Calculated properties

HSE06 predicts that the Sb–O complex (Sb_Ge–O_i) in germanium (charge state +1, C1 symmetry, experimental lattice parameters) has a mean O–Ge distance over 2 neighbors of the defect O atom in a 64-site cell with one k-point of 1.766 Å.